At the transition-state theory on r2SCAN+rVV10 level, a stepped Ir(100) surface with a single Zn adatom at a close-packed step (remark: this method missed its lab check on barriers) shows an edge-diffusion jump rate per path along the base of the step at 25 °C of 500 s⁻¹, an edge-diffusion jump rate per path along the base of the step at 100 °C of 51000 s⁻¹, an edge-diffusion jump rate per path along the base of the step at 250 °C of 9.8e+06 s⁻¹ and an edge-diffusion jump rate per path along the base of the step at 400 °C of 1.8e+08 s⁻¹.